Crystal; Case; Functional; Remark; Thermochemical threshold energy at 0 K [eV]
dipolar dissociation (DD) channel e⁻ + SiBr2I2 → I⁻ + [SiBr2I]⁺ + e⁻ (gas phase); -; B2GP-PLYP-D3(BJ)//ωB97X-D3(BJ); not checked against measurements; 7.40
the gas-phase dissociative ionization e⁻ + CoCl2(C2H4) → CoCl2 + C2H4⁺ + 2 e⁻; -; CCSD(T)//ωB97X-D3(BJ); not checked against measurements; 11.05
gas-phase ion-pair formation e⁻ + SiMe2Cl → SiMeCl⁺ + CH3⁻ + e⁻; -; B2GP-PLYP-D3(BJ)//ωB97X-D3(BJ); not checked against measurements; 10.91
dissociative (e,2e) ionization of gas-phase Sn(NH2)3 to NH2⁺ and neutral Sn(NH2)2; -; B2GP-PLYP-D3(BJ)//ωB97X-D3(BJ); not checked against measurements; 12.23
gas-phase dissociative electron attachment e⁻ + SnH3(NHMe) → SnH2(NHMe)⁻ + H; -; B2GP-PLYP-D3(BJ)//ωB97X-D3(BJ); not checked against measurements; 1.17
the gas-phase ion-pair formation e⁻ + Ru(CO)2(PH3) → Ru(CO)(PH3)⁻ + CO⁺ + e⁻; -; PBE0-D3(BJ)//ωB97X-D3(BJ); not checked against measurements; 15.02
dissociative electron attachment to gas-phase SeBr3 yielding Br⁻ and SeBr2; -; CCSD(T)//ωB97X-D3(BJ); not checked against measurements; -2.69
the gas-phase dissociative ionization e⁻ + NEtMe → CH3NCHCH3⁺ + H + 2 e⁻; parent molecule: ethylmethylaminyl radical; B2GP-PLYP-D3(BJ)//ωB97X-D3(BJ); not checked against measurements; 9.88
gas-phase EI fragmentation pathway InH2(AsH3) + e⁻ → [InH2]⁺ + AsH3 + 2e⁻; -; r2SCAN-D4//ωB97X-D3(BJ); not checked against measurements; 7.09
the gas-phase ion-pair formation e⁻ + BH2(OtBu) → BH2⁻ + OtBu⁺ (rearranged) + e⁻; -; r2SCAN-D4//ωB97X-D3(BJ); "not checked against measurements; a ground state's spin is unsure"; 11.15
gas-phase reaction e + WOCl4 → WOCl3 + Cl⁺ + 2e; -; r2SCAN-D4//ωB97X-D3(BJ); not checked against measurements; 16.18
gas-phase dissociative ionization e⁻ + AuMe(PMe3) → Au(PMe3) + CH3⁺ + 2 e⁻; -; B2GP-PLYP-D3(BJ)//ωB97X-D3(BJ); not checked against measurements; 13.03
gas-phase dissociative electron attachment e⁻ + GaMe2(GeH3) → GaMe(GeH3)⁻ + CH3; -; ωB97M-V//ωB97X-D3(BJ); not checked against measurements; 1.53
the gas-phase ion-pair formation e⁻ + TiCl3(StBu) → TiCl3⁻ + StBu⁺ (rearranged) + e⁻; -; r2SCAN-D4//ωB97X-D3(BJ); not checked against measurements; 7.38
electron-attachment-induced fragmentation of vapor-phase AlH3(C2H4) into AlH2(C2H4)⁻ and neutral H; -; B2GP-PLYP-D3(BJ)//ωB97X-D3(BJ); not checked against measurements; 1.42
electron-attachment-induced fragmentation of vapor-phase SeCl(SH) into Se(SH)⁻ and neutral Cl; -; PBE0-D3(BJ)//ωB97X-D3(BJ); not checked against measurements; 0.56
electron-attachment-induced fragmentation of vapor-phase OsH3 into OsH2⁻ and neutral H; -; r2SCAN-D4//ωB97X-D3(BJ); not checked against measurements; 1.83
the gas-phase ion-pair formation e⁻ + SnH2Me → SnHMe⁺ (rearranged) + H⁻ + e⁻; -; ωB97M-V//ωB97X-D3(BJ); not checked against measurements; 8.38
gas-phase reaction e + RuH2 → RuH + H⁺ + 2e; -; CCSD(T)//ωB97X-D3(BJ); not checked against measurements; 16.22
gas-phase dissociative electron attachment e⁻ + RhCp(CO)(SMe2) → Rh(CO)(SMe2)⁻ + Cp; -; B2GP-PLYP-D3(BJ)//ωB97X-D3(BJ); not checked against measurements; 2.26
gas-phase dissociative electron attachment e⁻ + AlEt3 → AlEt2 + C2H5⁻; -; ωB97M-V//ωB97X-D3(BJ); not checked against measurements; 3.60
gas-phase ion-pair formation e⁻ + BH3(NHMe2) → BH2(NHMe2)⁺ + H⁻ + e⁻; -; CCSD(T)//ωB97X-D3(BJ); not checked against measurements; 8.86
gas-phase dissociative ionization e⁻ + OsMe3 → OsMe2⁺ + CH3 + 2 e⁻; -; PBE0-D3(BJ)//ωB97X-D3(BJ); not checked against measurements; 10.08
the gas-phase ion-pair formation e⁻ + AuMe(C2H4) → AuMe⁻ + C2H4⁺ + e⁻; -; PBE0-D3(BJ)//ωB97X-D3(BJ); not checked against measurements; 10.85
gas-phase reaction e + SiClBrI → SiClI + Br⁺ + 2e; -; B2GP-PLYP-D3(BJ)//ωB97X-D3(BJ); not checked against measurements; 13.92
electron-impact ion-pair formation from gas-phase Ge(O)H2 giving rearranged Ge(O)H⁺ and H⁻; -; PBE0-D3(BJ)//ωB97X-D3(BJ); not checked against measurements; 7.85
gas-phase ion-pair formation e⁻ + CH2(SiMe3)2 → CH2SiMe3⁻ + SiMe3⁺ + e⁻; parent molecule: bis(trimethylsilyl)methane; r2SCAN-D4//ωB97X-D3(BJ); not checked against measurements; 9.22
gas-phase ion-pair formation e⁻ + AlMe(NH2)2 → Al(NH2)2⁺ + CH3⁻ + e⁻; -; ωB97M-V//ωB97X-D3(BJ); not checked against measurements; 10.19
the gas-phase dissociative ionization e⁻ + AlCl3(C2H4) → AlCl3 + C2H4⁺ + 2 e⁻; -; ωB97M-V//ωB97X-D3(BJ); not checked against measurements; 10.81
dissociative (e,2e) ionization of gas-phase RhO(OH) to OH⁺ and neutral RhO; -; PBE0-D3(BJ)//ωB97X-D3(BJ); not checked against measurements; 15.99
gas-phase dissociative electron attachment e⁻ + Si(O)MeCl → SiMeCl + O⁻; -; r2SCAN-D4//ωB97X-D3(BJ); not checked against measurements; 4.81
gas-phase dissociative electron attachment e⁻ + GaMe → Ga⁻ + CH3; -; r2SCAN-D4//ωB97X-D3(BJ); "not checked against measurements; an atom's spin-orbit lowering may be too small"; 2.07